Within r2SCAN+rVV10, Fm-3m TaN(100) on C2/m Sc2Si2O7(010) is found to have a shortest distance across of 2.11 Å and an interface dipole of 0.477 eV. the junction between InGaAs (In fraction 0.875) and GaAsSb (Sb fraction 0.3125) on In0.375Al0.625As(001) was studied in HSE06+SOC, where its electron barrier from the first layer into the second equals 0.531 eV, its hole barrier from the first layer into the second equals -0.148 eV, its calculated first layer's gap equals 0.376 eV and its calculated second layer's gap equals 0.758 eV. a cubic NaBr(110)/orthorhombic SrZnO2(001) stack was studied in r2SCAN+rVV10, where its work of separation equals 1.16 J/m², its shortest distance across equals 2.18 Å and its interface dipole equals -0.0309 eV. a cubic Ir(100)/tetragonal LaOCl(001) stack was studied in r2SCAN+rVV10 with HSE06 band edges (remark: this method failed a lab check: a barrier's change between two metals on one substrate), where its electron barrier equals 2.28 eV and its hole barrier equals 3.32 eV. Ca on top of SiO2 was studied in r2SCAN with HSE06 band edges (remark: a learned potential made the glass; doubtful), where its hole barrier equals 6.21 eV. a cubic Na(110)/monoclinic HfO2(111) stack was studied in r2SCAN+rVV10 with HSE06 band edges (remark: this method failed a lab check: a barrier's change between two metals on one substrate), where its electron barrier equals 0.755 eV and its hole barrier equals 4.91 eV. P2/c ScTaO4(010) on P2/c InTaO4(010) was studied in r2SCAN+rVV10 with HSE06 band edges, where its valence offset (film less substrate) equals -0.0183 eV and its conduction offset (film less substrate) equals 0.415 eV. Fm-3m CaF2(111) on C2/c BiVO4(110) was studied in r2SCAN+rVV10, where its work of separation equals 0.409 J/m², its shortest distance across equals 2.40 Å and its interface dipole equals 0.224 eV. a trigonal TiSe2(0001)/tetragonal Ag2ZnSnS4(110) stack was studied in r2SCAN+rVV10 with HSE06 band edges (remark: this method failed a lab check: a barrier's change between two metals on one substrate), where its electron barrier equals 0.847 eV and its hole barrier equals 0.478 eV. Fm-3m NaI(100) on P-4m2 CdZnTe2(001) [zincblende (100)] was studied in r2SCAN+rVV10 with HSE06 band edges, where its valence offset (film less substrate) equals -1.82 eV and its conduction offset (film less substrate) equals 1.12 eV. Ti2Zr2CdCa3O12 (P42) was studied in DFT-r2SCAN, where its density equals 4.85 g/cm³ and its cohesive energy equals 6.38 eV/atom. Within r2SCAN+rVV10 with HSE06 band edges, a W(110) [Im-3m]/cubic ZnTe(110) stack (remark: this method failed a lab check: a barrier's change between two metals on one substrate) is found to have an electron barrier of 0.573 eV and a hole barrier of 1.46 eV. Within rev-vdW-DF2, MgB12C2 (Imma) is found to have a density of 2.71 g/cm³ and an energy above competing phases of -41 meV/atom. Fm-3m Ca(100) on P63/mmc Nb2AlC(0001) was studied in r2SCAN+rVV10, where its work of separation equals 2.10 J/m², its shortest distance across equals 3.11 Å and its contact potential equals -1.97 eV. Within DFT-r2SCAN, Ti3P (P42/n) is found to have a shear modulus of 87 GPa and a Young's modulus of 219 GPa. Within r2SCAN with HSE06 band edges, TiGe2 on InAs(110) (remark: this method failed a lab check: a barrier's change between two contacts on one III–V crystal; this method failed a lab check: a barrier's change between two nitrides or other such compounds on Si or Ge) is found to have an electron barrier of -0.582 eV and a hole barrier of 0.831 eV. Within r2SCAN+rVV10, Fm-3m YP(100) on F-43m AlAs(100) is found to have a shortest distance across of 2.45 Å and an interface dipole of -1.38 eV. P4/nmm BiOCl(001) on F-43m GaP(100) was studied in r2SCAN+rVV10 with HSE06 band edges, where its valence offset (film less substrate) equals -3.18 eV and its conduction offset (film less substrate) equals -2.03 eV. a cubic SrCl2(110)/hexagonal In2Se3(10-10) stack was studied in r2SCAN+rVV10, where its work of separation equals 0.264 J/m², its shortest distance across equals 2.54 Å and its interface dipole equals -0.793 eV. a film of tetragonal SrAu2O4(112) on hexagonal CdSe(10-10) was studied in r2SCAN+rVV10 with HSE06 band edges, where its valence offset (film less substrate) equals -1.01 eV and its conduction offset (film less substrate) equals 0.657 eV. SnS2/arsenene bilayer was studied in HSE06 with r2SCAN's spin-orbit shift, where its calculated lower sheet's gap equals 2.12 eV and its calculated upper sheet's gap equals 2.46 eV. Within r2SCAN+rVV10 with HSE06 band edges, P63/mmc BN(0001) on R-3m NiCl2(0001) is found to have a valence offset (film less substrate) of 0.921 eV and a conduction offset (film less substrate) of 2.20 eV. Within r2SCAN+rVV10 with HSE06 band edges, a film of rhombohedral BaSiF6(11-20) on rhombohedral Bi2Se3(0001) is found to have a valence offset (film less substrate) of -4.45 eV and a conduction offset (film less substrate) of 5.64 eV. a cubic CaSe(100)/cubic Ge(100) stack was studied in r2SCAN+rVV10, where its shortest distance across equals 2.68 Å and its interface dipole equals -1.58 eV.